Simulation summary

When bis(ethylcyclopentadienyl)ruthenium adsorbed on a full inhibitor layer of butanal (bound by butanal → C4H7O* + ½ H2; 4.0 per nm²), less one molecule per cell, on pristine W(110) (1.48 nm² of surface per supercell) is calculated with r2SCAN+rVV10 (remark: not checked against measurements), the molecular ΔE_ads (negative for binding) is -0.98 eV.

When amorphous gallium zinc oxide (1:1 Ga:Zn) with one O replaced by N (at an O site with original Ga–O bonds of 1.92 and 1.96 Å and Zn–O bonds of 2.00 and 2.21 Å) is calculated with HSE06 (remark: a learned potential made the glass; not checked against measurements, and a related check on crystals missed; one site in one model), the ΔE for filling V_O with ½N2 (q = 0 → -1, EF = E_CBM, negative if favorable) is -1.21 eV and the ΔE for filling V_O with ½N2 (q = +2 → -1, EF = E_CBM, negative if favorable) is -2.08 eV.

We ran r2SCAN+rVV10 on the etch step *Ga + *NH2 + HF(g) → *Ga-F + NH3(g) (HF turning NH2 into NH3) on GaN(10-10) passivated with a single NH2 on every outermost Ga and a single H on every outermost N (simulation box with 0.99 nm² in-plane area) and found that its new Ga-F bond length in the product is 1.82 Å.

We ran B3LYP-D4/C-PCM with 12 explicit outer waters on aqueous [Ru(C7H4O3)(H2O)4]⁺ (octahedral, doublet, ligand bound by 1 carboxyl O and 1 phenolic O; ligand, in any protonation state: salicylate) and found that its mean bond length from Ru to the ligand's phenolic O is 1.989 Å, its ⟨r(Ru–O_carboxyl)⟩ is 2.002 Å, its average ruthenium–water bond length is 2.084 Å, its H-bond count with outer waters (solute as donor) is 8 and its count of accepted hydrogen bonds from outer-sphere water is 5.

When Re on Si's site in alpha-quartz SiO2 (space group P3221) is calculated with r2SCAN with HSE06 band edges (remark: a charge may not be stable; a further charge may be stable), the lowest stable charge state is -3 e.

We ran r2SCAN+rVV10 on the reaction Si-Si + H2O → Si-OH + H-Si of one molecule with one Si-Si bond in amorphous SiOₓ with x = 1.5 (modelled as Si44O66) (at one 2.42 Å bond picked for a low transition state and for a low product, with the attacked Si bonded to 2 O and 2 Si, and the leaving Si to 2 O and 2 Si at angles of 102°, 111° and 117° to the bond, in the product) (remark: the glass is a bond-switching model) and found that its atoms-in-molecules (AIM) charge on the Si undergoing attack is 2.44 e, its QTAIM charge of the leaving Si atom is 2.34 e, its partial charge (Bader) on the molecule's O is -1.50 e and its net atomic charge of the transferred H from Bader analysis is -0.67 e.

When Hf0.5Zr0.5O2 (polar orthorhombic, No. 29) doped with In and Ta on 6.25% and 6.25% of the cation sites respectively (zero external stress, random alloy modelled by one Hf14Zr14In2Ta2O64 SQS) is calculated with LDA, the mean static dielectric constant at fixed strain is 23.0, the static relative permittivity εr along the long axis a at constant strain is 20.4, the static relative permittivity εr along the b axis at constant strain is 25.3 and the static k value along the polar c axis at fixed strain is 23.2.

When a Zn atom (bonded to 3 O; to 4 O without the defect; 3.90 Å from the defect) at an O vacancy (charge 0; the missing O was bonded to 4 Zn; nearest metals Zn at 1.5 Å, Zn at 1.6 Å, Zn at 2.3 Å, Zn at 2.4 Å and Zn at 3.6 Å) in amorphous Ga-Zn-O with Ga:Zn = 1:5 is calculated with HSE06 on r2SCAN geometries (remark: such values missed their lab check; a learned potential made the glass), the QCC C_Q for Zn-67 is 45.9 MHz.